Calculated properties

With PBEsol + dilute-defect thermodynamics, we obtain for NiSi (Pnma) (0.2 at.% Ni-rich) (remark: the same calculation in r2SCAN missed its lab check on diffusion in compounds; a lower path may exist) a c-axis effective activation energy for diffusion mediated by Ni vacancies at 300 °C, E_f + Em of 4.67 eV, an Arrhenius activation energy of Dc for the Ni antisite-vacancy pair at 300 °C, including defect formation and migration of 2.49 eV, an Arrhenius activation energy of Dc for the Si antisite-vacancy pair at 300 °C, including defect formation and migration of 8.31 eV and a Q_eff for c-axis diffusion via divacancies at 300 °C, E_f + Em of 3.53 eV.